Calculated properties

crystal  case  functional  remark  harm. freq. [1/cm]
(101) surface of α-cristobalite SiO2 with 4.9 Q³ silanols/nm²  band of the symmetric C-H stretch of CH2 bonded to C and O (the lower in wavenumber of 2 such; one mode per cell) at the reacting site after the step O-HfCl3* + glycol → O-HfCl2(OCH2CH2OH)* + HCl (earlier: HfCl4 binds at O-H and loses Cl as HCl), computational cell 1.6 nm² in area  PBEsol  such values missed their lab check in r2SCAN+rVV10; another conformer than in r2SCAN+rVV10; the product may have lower forms  2932